Within harmonic transition-state theory on r2SCAN+rVV10//rev-vdW-DF2, the reaction AlH2(acac)* → AlH(acac)* + H* on Al-terminated θ-CuAl2(001) (acac: acetylacetonate) (remark: the same calculation in rev-vdW-DF2 missed its lab check on barriers) is found to have a log10 of the reactive sticking probability at 300 °C of 0.0. Within dielectric-dependent range-separated hybrid r2SCAN, ZrNCl (β form, freestanding monolayer) with Re in place of one Zr atom (remark: such values missed their lab check) is found to have a transition level ε(2+/+) measured from the VBM of 1.22 eV, a transition level ε(2+/+) measured down from the CBM of 2.66 eV and a CTL (+2/+1) w.r.t. vacuum of -6.75 eV. Within scalar-relativistic PBE0, a pair of neutral S and Se atoms in vacuum (lowest potential curve found, separated-atom asymptote set to zero) (remark: not checked against measurements) is found to have an interaction energy at a separation of 0.2 Å of 10192.0 eV, an interaction energy at a separation of 0.25 Å of 6284.7 eV, an interaction energy at a separation of 0.3 Å of 4068.3 eV, an interaction energy at a separation of 0.35 Å of 2769.9 eV, an interaction energy at a separation of 0.4 Å of 1974.2 eV and an interaction energy at a separation of 0.45 Å of 1458.4 eV. gaseous TiCl2(OH)2 (name: dichlorodihydroxotitanium) was studied in ωB97X-D3(BJ), where its ZPE equals 0.771 eV, its lowest harmonic vibrational wavenumber equals 118 1/cm and its highest vibrational frequency in the harmonic approximation equals 3935 1/cm. Sn on In's site with added H near the interface of amorphous Al2O3 on amorphous In3GaZn2O8 (6.6 Å into the amorphous In3GaZn2O8 from interface 1) was studied in HISS (remark: one site in one model; not checked against measurements), where its E_bind of H (isolated-atom reference, positive = stable against loss of the atom), EF at the amorphous In₃GaZn₂O₈ VBM equals 5.70 eV, its dissociation energy for release of a free H atom, EF at midgap of a-In₃GaZn₂O₈ equals 4.10 eV and its E_bind of H (isolated-atom reference, positive = stable against loss of the atom), EF at the amorphous In₃GaZn₂O₈ CBM equals 2.51 eV. the ALD surface step H₂* + O* → OH* + H* on Ru(101̄5) with 8.9 nm⁻² of preadsorbed O (supercell area of 1.35 nm²) was studied in r2SCAN+rVV10//rev-vdW-DF2 (remark: the same calculation in rev-vdW-DF2 missed its lab check on clean surfaces' barriers; the layer rearranges into a higher form than its reference, and a lower one may exist; the search may have missed a lower arrangement of the layer), where its ETS − EIS, with the reactants adsorbed separately as the initial state equals 0.40 eV, its transition-state energy relative to the separately adsorbed products equals 1.27 eV and its ΔΔE_TS (covered − clean, each vs. gas phase) equals 1.23 eV. N on O's site in β-Ga2O3 [C2/m] (on the O site with 3 Ga neighbours at a mean 1.91 Å, net spin 1 μB at charge +2 and 0 μB at charge +1, in a metastable form at charge +1) was studied in r²SCAN (remark: the host also self-traps holes; from an extrapolated curve; such barriers missed their lab check, and real ones can be far lower), where its classical hole capture barrier at charge +1 from the configuration coordinate diagram equals 0.04 eV and its Marcus activation energy for hole capture by the defect in charge state +1 equals 0.02 eV. Within r2SCAN+rVV10, a C atom (in C9H10O2Ru; bonded to H, 2 C and Ru; one of 5 alike) of reacted RuCpEt(CO)2 (inserted into a surface Si-N bond) on amorphous Si3N4 with 4.3 NH2 and 4.3 NH per nm² (coverage 0.86 per nm²) (remark: one small patch, and a learned potential made the glass; the surface is metastable, as it has a lower form; other products may be lower) is found to have a bonded C–H distance of 1.08 Å, a shortest C-C bond distance of 1.42 Å, an upper end of the C–C bond-length range of 1.43 Å, a bonded C–Ru distance of 2.29 Å and a height h above the top non-H atom of the adsorbate-free slab of 2.3 Å. An N atom (in H8NSi3; bonded to 3 Si) of the adsorbed product of the step O-H* + SiH3(NSi2H6) → O-SiH2(NSi2H6)* + H2 on amorphous SiO₂ with a surface OH density of 4.1 nm⁻² (surface coverage 0.69 nm⁻²) was studied in HSE06 ΔSCF on r2SCAN+rVV10 geometries (remark: its lab check passed, but had no case like this; one small patch, and a learned potential made the glass; the surface is metastable, as it has a lower form; the product may have lower forms), where its N 1s XPS peak position on a binding-energy scale zeroed at the adsorbate-free surface's vacuum level and calibrated with one measured line equals 403.62 eV. Within HSE06+rVV10 on r2SCAN+rVV10 geometries, one Mg atom on free-standing monolayer h-BN with a four-atom hole (one N and its three neighbours) whose 6 rim atoms each carry one H (remark: the same calculation in r2SCAN+rVV10 missed its lab check) is found to have a maximum binding energy over all sites, relative to the free atom (positive = bound) of 0.21 eV, a transition-state energy for penetration relative to the free atom of 1.70 eV, a most favourable site energy, adatom on the perfect sheet taken as zero of -0.05 eV and a relative energy of the pass-through transition state (zero: adatom on pristine sheet) of 1.86 eV. Within LAK on r2SCAN geometries, an In atom (with a share of the trapped electrons; neighbours O at 2.15, 2.19, 2.32, 2.44 and 2.61 Å; nearest metal In at 2.83 Å; 2.63 Å from the defect) at interstitial H (charge -1; as a hydroxyl; nearest metals Ga at 2.3 Å, In at 2.4 Å, In at 2.6 Å, Zn at 2.7 Å and In at 2.9 Å) in amorphous In-Ga-Zn oxide (In:Ga:Zn = 2:1:2) (remark: such values missed their lab check, which had only other elements; a learned potential made the glass; metals trap two of the electrons, and in HSE06 such forms are almost never as stable as charge +1) is found to have a ¹¹⁵In quadrupolar coupling constant C_Q of -394 MHz and a η (EFG) of 0.53. H at a vacancy trap on the V sublattice of divanadium nitride [P3̄1m] (hydrogen with 5 V and 2 N in its coordination shell) was studied in r²SCAN, where its partial charge on hydrogen from Bader analysis equals -0.57 e and its H Bader volume equals 5.0 Å3. A C atom (bonded to H, 2 C and Co; one of 5 alike) of intact adsorbed CoCp(CO)2 on adsorbate-free Ir (111) facet (surface coverage 0.98 nm⁻²) was studied in PBEsol ΔSCF on r2SCAN+rVV10 geometries (remark: not checked against measurements; partly dissociated, with a bond stretched by over 18%; at best metastable, as a reacted form is lower), where its core-level C 1s binding-energy shift (relative to C bonded to H, 2 C and Co in gaseous CoCp(CO)2, after adding the adsorbate-free surface's work function) equals -1.03 eV. Within binary-encounter-Bethe (BEB) theory on Hartree-Fock orbitals with an ωB97M-V threshold, gaseous AlH(SH) (name: hydrido(sulfanyl)aluminium) (remark: not checked against measurements) is found to have a k_ion (Maxwellian electrons, kBT = 2 eV) of 6.1e-16 m³/s, a k_ion (Maxwellian electrons, kBT = 3 eV) of 3.6e-15 m³/s, a k_ion (Maxwellian electrons, kBT = 5 eV) of 1.8e-14 m³/s and a k_ion (Maxwellian electrons, kBT = 10 eV) of 7.5e-14 m³/s. Within HSE, a vacant O site near the interface of the Hf₀.₅Zr₀.₅O₂/SiO₂ stack on the (001) face of Si (0.4 Å into the amorphous SiO2 from interface 3, the second interface of SiO2 with Hf0.5Zr0.5O2, at a site bonded to 1 Hf + 1 Si + 1 Zr) (remark: one site in one model; this method missed its lab check) is found to have an isotropic Zr-91 hyperfine coupling constant of the atom with the largest spin density, charge state +1 of -130.3 MHz. Within rev-vdW-DF2, AlH₃ adsorbed on the (110) facet of Al₃Ti with Al as the terminating layer (remark: this method missed its lab check) is found to have a binding energy to the surface (negative if bound) of -1.94 eV and an E_f relative to Al(s) and H₂(g) of -0.56 eV. An In atom (neighbours O at 2.14, 2.16, 2.20, 2.25 and 2.45 Å; H at 1.80 Å; nearest metal Ga at 3.10 Å; 1.8 Å from the defect) at an O vacancy holding one H (charge -1; as H on metal; the missing O was bonded to 2 In and 1 Zn; nearest metals In at 2.0 Å, In at 2.1 Å, Zn at 2.7 Å, Zn at 3.5 Å and In at 3.6 Å) in low-density amorphous structure of InGaZnO₄ at 5.53 grams per cubic centimetre was studied in HSE06 ΔSCF on r2SCAN geometries (remark: not checked against measurements; a learned potential made the glass; it may ionize in a larger cell; metals trap two of the electrons, and in HSE06 such forms are almost never as stable as charge +1; without the cell's charged background, about 0.2 eV higher per unit of positive charge), where its In 3d XPS binding energy shift vs. the mean over In atoms in the defect-free film equals 0.10 eV. Within HSE06 on r2SCAN geometries, β-Ga₂O₃ (C2/m) with substitutional Ge_Ga at a concentration of 3.2×10²¹ cm⁻³ (8.33% of Ga sites) (neutral dopants periodically arranged on Cs sites with 4-fold oxygen coordination, undoped lattice constants from r2SCAN, SOC omitted) (remark: this method missed its lab check; another form is close in energy, and other methods may prefer it) is found to have a computed energy gap change of the dopant-free host with an equal number of excess electrons in a homogeneous neutralizing background of -0.297 eV, a blue shift of the absorption edge of the undoped host at the same electron concentration in jellium of 1.768 eV, a Drude effective mass of the pure host with as many conduction electrons on a homogeneous positive background of 0.539 m_0 and an unscreened ħω_p (undoped host, same electron count, jellium background) of 2.85 eV. the loss of H⁺ and H₂O from the neutral complex [MoO₂(OH)₂(H₂O)] to form [MoO₃(OH)]⁻ in water was studied in ωB97M-V/SMD//B3LYP-D4 with 12 explicit outer waters plus a DLPNO-CCSD(T) correction found without them (remark: the same calculation in ωB97M-V/SMD missed its lab check; the method's mean absolute error on like measurements is 1.9 log units), where its acid dissociation constant (pKa) at 25 °C equals -1.0. tetragonal (P42/nmc) Hf0.5Zr0.5O2 with Lu on 18.8% of the cation sites and compensating vacancies on 4.69% of the O sites (stress-free, one quasi-random Hf13Zr13Lu6O61 cell) was studied in r²SCAN (remark: not checked against measurements; the tetragonal cell has distorted in this method; nearer to cubic than to tetragonal), where its minimum pseudocubic lattice parameter equals 5.117 Å, its bpc (apc ≤ bpc ≤ cpc) equals 5.134 Å and its longest edge of the pseudocubic cell equals 5.135 Å. A Zn atom (bonded to 4 O at 1.87 to 2.12 Å) in a-InGaZnO (In:Ga:Zn = 2:2:1) (quenched sample no. 7, free of defects) was studied in HSE06 on r2SCAN geometries (remark: such values missed their lab check; a learned potential made the glass), where its ⁶⁷Zn quadrupole coupling constant (C_Q) equals 28.9 MHz. Within rev-vdW-DF2, CH3CHCH2N(CH3)CH3 adsorbed on Ni/Si-terminated NiSi(111) is found to have a d(C_ads–Si_surf), shortest of 1.93 Å, a d(N_ads–Ni_surf), shortest of 2.22 Å, a r_max(C–C), adsorbate-internal bonds of 1.53 Å and a d_max(C-N) within the adsorbate of 1.49 Å. Within transition-state theory on r2SCAN+rVV10, the reaction O-H* + Mo(NMe2)4 → O-Mo(NMe2)3* + HNMe2 (with further changes of bonds; Mo(NMe2)4 = tetrakis(dimethylamido)molybdenum) on OH-terminated amorphous Ta₂O₅ (4.7 OH nm⁻²) (cell footprint 1.27 nm², gas pressure set to 10 Pa) (remark: this method missed its lab check on sticking probabilities; a spin crossing wasn't calculated; one patch of a glass that a learned potential made; other bonds change too; the path was followed in a higher electronic state; the slab has a lower form; with estimated vibrations) is found to have a log10 of the rate constant of the reverse reaction in s⁻¹ at 250 °C of -13.7. Within r²SCAN, CuTe2 [Pa-3] (r2SCAN structure) is found to have a Sharvin conductance per unit area through the (001) plane of 0.368 ×10¹⁵ S/m², a Sharvin conductance per unit area through the (110) plane of 0.371 ×10¹⁵ S/m² and a Sharvin conductance per unit area through the (111) plane of 0.377 ×10¹⁵ S/m². Within r²SCAN, a Si dangling bond (backed by two Si and one Ge, a centre of the Pb family) near the interface of SiO2 on Si0.75Ge0.25(001) strained to Si (0.9 Å into the Si0.75Ge0.25 from interface 1, total charge +1, reaction: Si-H + H on an anion → bare Si + H2) (remark: one path at one site in one model; the reactants have a lower arrangement; a lower spin state wasn't relaxed; the same calculation in HSE06 missed its lab check) is found to have an EIS relative to isolated DB⁰ + H₂(g) + h⁺ at the Si₀.₇₅Ge₀.₂₅ VBM of 0.13 eV. An S atom (in SH; bonded to H, and to Zr of the surface) of reacted H2S (split into SH (on Zr) and H (on O)) on bare (1̄11) surface of monoclinic ZrO₂ (surface coverage 0.75 nm⁻²) was studied in PBEsol ΔSCF on r2SCAN+rVV10 geometries (remark: its lab check passed, but had no case like this; other products may be lower), where its S 2p3/2 XPS peak position on a binding-energy scale zeroed at the adsorbate-free surface's vacuum level and calibrated with one measured line equals 166.71 eV. (Ca, Hf)-codoped w-AlN with Ca on 16.7% and Hf on 16.7% of cation sites ((0001) thin film under +2% biaxial strain, one quasirandom Al₃₂Ca₈Hf₈N₄₈ supercell) was studied in GGA-PBEsol (remark: the same calculation in r2SCAN+rVV10 missed its lab check), where its piezoelectric coupling coefficient kt^2 equals 21.6 %. Within r2SCAN+rVV10, vacancy-compensated Ba-doped Pca2₁ ZrO₂, Ba on 3.12% of cation sites and vacancies on 1.56% of O sites ((001) thin film under -1% biaxial strain, one quasirandom Zr₃₁BaO₆₃ supercell) is found to have a volume per cation of 33.75 Å3, a ⟨δ_polar⟩ of the anions from fluorite sites of 0.302 Å and a half the trace of the in-plane stress tensor (tensile positive) of -4.3 GPa. the dissociative attachment process e + CrF₂ → F + CrF⁻ in the gas phase was studied in ωB97M-V//ωB97X-D3(BJ) (remark: not checked against measurements), where its 0 K thermochemical threshold energy equals 4.22 eV. cyclo[CCHCHCHCH]* → CHCHCHCHC* on the Al/Rh-terminated (110) surface of RhAl was studied in harmonic transition-state theory on rev-vdW-DF2 (remark: this method missed its lab check on barriers; the saddle has no imaginary mode on a rigid slab), where its 200 °C forward rate constant, log10(k/s⁻¹) equals 1.7, its 300 °C forward rate constant, log10(k/s⁻¹) equals 3.7, its 400 °C forward rate constant, log10(k/s⁻¹) equals 5.1 and its base-10 logarithm of the reverse reaction rate constant in s⁻¹ at 300 °C equals 7.6. Within r2SCAN+rVV10, scandium-doped wurtzite AlN (50% of cation sites) ((0001) thin film under 0% biaxial strain, one quasirandom Al₂₄Sc₂₄N₄₈ supercell) is found to have a mean Z*⊥(Al), perpendicular to c of 2.70 e, a mean c-axis Born effective charge of Al of 2.88 e, a mean Z*⊥(Sc), perpendicular to c of 3.04 e, a mean c-axis Born effective charge of Sc of 3.32 e, a mean Z*⊥(N), perpendicular to c of -2.87 e and a mean c-axis Born effective charge of N of -3.10 e. Hf₀.₅Zr₀.₅O₂ in the tetragonal P42/nmc structure with La replacing 6.25% of the cations, charge-balanced by vacancies on 1.56% of the O sites (film constrained in plane to the (001) net of the polar phase, biaxially strained by -1%, own lowest-energy orientation, alloy modeled by one Hf₁₅Zr₁₅La₂O₆₃ SQS) was studied in r2SCAN+rVV10 (remark: not checked against measurements; the tetragonal cell is distorted, and is tetragonal only on average), where its minimum pseudocubic lattice parameter equals 5.015 Å, its bpc (apc ≤ bpc ≤ cpc) equals 5.131 Å and its longest edge of the pseudocubic cell equals 5.228 Å.